PBE predicts that stetindite (cerium(IV) silicate) has a calculated band gap of 1.44 eV.
HSE06@PBE predicts that a sheet of InS has a calculated band gap of 2.79 eV.
WC gives monoclinic GaAgAsBr(010) (space group Cc, #9) (t_film = 12.5 Å) an EA of 3.96 eV.
When PdTe2 (P-3m1) is measured, the formation enthalpy is -75.75 kJ/mol (298.15 K, solution calorimetry). PET-OMAD-S (machine-learned potential) gives merenskyite (palladium ditelluride) an E_f of -0.34 eV/atom.
PBE gives a substitutional Si impurity at the Ga site (next to 1 As and 3 Sb) in CuPt-ordered GaAs0.5Sb0.5 (space group R3m, #160) (1 out of 14) (remark: doubtful) a DOS near E_F (about ±0.4 eV) of 0.122 states/eV per atom.
B3LYP gives a substitutional Si impurity at the Bi site (site 3 of 4) in monoclinic ordered BiI0.75Br0.25 (space group Cm, #8) (1 out of 12) a calculated energy of the lowest unoccupied state relative to the highest occupied state of 1.167 eV, a total spin moment per cell of 1 Bohr magnetons and a largest local magnetic moment (spin contribution) of 0.191 Bohr magnetons.
PBE+D4 gives monoclinic barium disulfide(010) (space group C2/c, #15) (t_film = 7.2 Å) an ionisation energy of 3.54 eV.
PBE gives Sn3Si2CGe4 (space group Imm2) a DOS near E_F (about ±0.4 eV) of 0.079 states/eV per atom.
PET-MAD-S 1.6+D3(BJ) (machine-learned potential) gives a neutral H vacancy (next to 1 Al and 1 Ga) in orthorhombic ordered Al0.5Ga0.5H3 (space group Imma, #74) (32-atom supercell, referenced to the pure elements) an E_form of 0.14 eV.
PBEsol predicts that trigonal ordered Cd0.5Zn0.5S(11-20) (space group P3m1, #156) (t_film = 5.9 Å) has an EA of 3.83 eV.
r2SCAN+rVV10 predicts that monoclinic TiCr2S4(001) (space group C2/m, #12) (t_film = 15.8 Å) has a net magnetic moment μ of 0.87 Bohr magnetons per atom.
PBE predicts that neutral antisite S on the Se sublattice in tetragonal ordered MgS0.5Se0.5 (space group P-4m2, #115) (supercell size: 32 atoms) has a mean outward relaxation of the nearest neighbours around the defect of -0.093 angstrom and a maximum host-atom displacement of 0.093 angstrom.